Calculated properties

* Ru$_{3}$Co in Imm2, +3% strain along [010], no Poisson relaxation: GGA-PBEsol density of states within about 0.2 eV of the Fermi level 1.085 states/eV per atom, mean Fermi velocity 3.907 10⁵ m/s, spin polarisation near the Fermi level 3.96 %, largest spin moment on one atom 0.836 μB, energy relative to the unstrained cell 20.15 meV/atom, uniaxial stress, positive in tension 16.53 GPa